Calculated properties

HSE06 ΔSCF on r2SCAN+rVV10 geometries predicts that a C atom (in CH3; bonded to 3 H, and to Ge of the surface; one of 2 alike) of the adsorbed product of the step InMe2* → InMe* + Me* (earlier: InMe3 dissociates at its bond to Me) on clean Ge(100)-p(2×2) with buckled dimers (at a coverage of 0.78/nm²) (remark: its lab check passed, but had no case like this; the product may have lower forms) has a C 1s core-level binding energy (CLBE, from the surface's pre-adsorption vacuum level, aligned to one measured peak) of 288.62 eV.
TASK gives Al on Si's site near the interface of nitrided SiO2 on the polar faces of 4H-SiC (0.5 Å deep on the 4H-SiC side of interface 1, nitrided SiO2/Si-face 4H-SiC(0001)) (remark: one site in one model; shallow levels aren't counted) a stable charge state across the 4H-SiC band gap of -1 e.
PBEsol on HSE06 geometries gives Sr on Ga's site in β-Ga2O3 [C2/m] (charge 0, spin 1/2, on the Ga site with 6 O at a mean 2.00 Å, about C1 symmetry, nucleus: Ga with 6 O at 1.93 to 2.08 Å, 3.25 Å from the atom with the most spin) (remark: a lower, rearranged state exists; the isotropic part lacks core polarization) an A_iso(⁶⁹Ga) of -28.5 MHz and an axial hyperfine coupling constant b of ⁶⁹Ga (with A∥ = a + 2b) of 0.29 MHz.
r2SCAN meta-GGA predicts that a Ga atom (bonded to 5 O; 3.48 Å from the defect) at an O vacancy with one H 2.1 Å away (charge -1; as H on metal; the missing O was bonded to 1 In and 2 Ga; the metals nearest to the vacant site are Ga at 1.4 Å, In at 1.7 Å, Ga at 2.5 Å, Ga at 3.4 Å and Ga at 3.4 Å) in amorphous ternary oxide containing indium and gallium in a mole ratio of 1 to 1 (remark: such values missed their lab check; a learned potential made the glass; the structure isn't a minimum in HSE06; metals trap two of the electrons, and in HSE06 such forms are almost never as stable as charge +1) has a ⁷¹Ga quadrupolar coupling constant C_Q of 24.5 MHz and an asymmetry parameter η of the electric field gradient tensor of 0.72.
HSE06 hybrid DFT predicts that m-phase HfO2 (P21/c) containing lanthanum at 12.5% and molybdenum at 6.25% of all cations (stress-free, Hf26La4Mo2O64 SQS supercell, one configuration) (remark: not checked against measurements; the monoclinic phase is strongly distorted) has a min(apc, bpc, cpc) of 5.147 Å, a pseudocubic lattice parameter bpc, with apc ≤ bpc ≤ cpc of 5.212 Å and a longest pseudocubic axis of 5.499 Å.
r2SCAN+rVV10 on rev-vdW-DF2 geometries gives an ordered monolayer of the amine C4H11N (R-NH2 → RNH2*, R = butyl) on adsorbate-free MgO(100) (3.25 × 10¹⁴ molecules/cm², 2 per cell) (remark: this kind of calculation missed its lab check; such changes were mostly too negative) a work function change upon coating (vacuum level shift, no band bending) of -1.10 eV.
transition-state theory on r2SCAN+rVV10 gives the reaction PHC(CH3)3* → PH2* + CH2C(CH3)2(g) (β-hydride elimination; the group's β H atom goes to the P atom that bore the alkyl) at the two atoms of one dimer (Si-PHC(CH3)3 and Si-H) on otherwise hydrogen-covered silicon (001)-(2×1) surface (2.36 nm² simulation cell) (remark: not checked against measurements; a lower path may exist; a structure isn't fully relaxed) a log10(k/s⁻¹) at 400 °C of -2.9, a log10(k/s⁻¹) at 600 °C of 1.1, a log10(k/s⁻¹) at 800 °C of 3.7 and a log10(k/s⁻¹) at 1000 °C of 5.4.
HSE06 hybrid DFT gives the (Si_{Hf} + Ga_{Hf}) complex in HfZrO4 [Pc] (polar orthorhombic phase, Hf and Zr in alternate (001) planes, charge 0, spin 1/2, about C1 symmetry, nucleus: O with 1 Si at 1.91 Å, 1 Hf at 2.10 Å, 1 O at 2.17 Å and 1 Zr at 2.23 Å, 2.17 Å from the atom with the most spin) (remark: a lower, rearranged state exists) an isotropic hyperfine parameter a for ¹⁷O of -62.6 MHz, an anisotropic ¹⁷O hyperfine coupling constant b (A∥ = a + 2b) of -45.3 MHz, a ¹⁷O quadrupolar coupling constant CQ of -3.28 MHz, a ηQ of 0.58, a net spin within the atom's Voronoi cell of 0.267 electrons and a s contribution to the site's PAW-sphere spin magnetisation of 0.009 electrons.
binary-encounter-Bethe (BEB) theory on G0W0 levels//ωB97X-D3(BJ) predicts that gaseous Pt(OH)2 (name: dihydroxoplatinum) (remark: not checked against measurements; a ground state's spin is unsure) has an electron-impact ionisation rate coefficient for Maxwellian electrons at kT = 2 eV of 2.9e-16 m³/s, an electron-impact ionisation rate coefficient for Maxwellian electrons at kT = 3 eV of 2.4e-15 m³/s, an electron-impact ionisation rate coefficient for Maxwellian electrons at kT = 5 eV of 1.5e-14 m³/s and an electron-impact ionisation rate coefficient for Maxwellian electrons at kT = 10 eV of 7.5e-14 m³/s.
r2SCAN meta-GGA gives an isolated 1.19 nm thick (101) slab of MoSi2 [I4/mmm] (12 atomic planes, both surfaces ending in Si 0.99 Å above the adjacent Mo plane as cut, ordered N overlayer adsorbed on the upper surface at 7.4 atoms nm⁻², current in the [010] direction at 300 K, from atomic-sphere projections) (remark: partly reconstructed from the ideal cut) a fraction of the ballistic conductance carried by layer 6 from the top (Si) of 1.2 %, a fraction of the ballistic conductance carried by layer 7 from the top (Si) of 0.7 %, a fraction of the ballistic conductance carried by layer 8 from the top (Mo) of 14.0 %, a fraction of the ballistic conductance carried by layer 9 from the top (Si) of 1.4 %, a fraction of the ballistic conductance carried by layer 10 from the top (Si) of 1.6 % and a fraction of the ballistic conductance carried by layer 11 from the top (Mo) of 31.7 %.
r2SCAN+rVV10 predicts that H_{As} in Al4Sb3As [P-43m] (chemically ordered alloy) has a minimum H–Al interatomic distance in charge state -2 of 1.63 Å and a H off-site displacement, q = -2 of 1.21 Å.
r2SCAN on HSE06 geometries gives the (P_{N} + Li_{Ga}) complex in wurtzite GaN [P63mc] (-1 charge state, S = 1/2, near-C3v symmetry) a total gallium spin population of 0.05 electrons, a total lithium spin population of 0.04 electrons, a total nitrogen spin population of 0.43 electrons and a total phosphorus spin population of 0.47 electrons.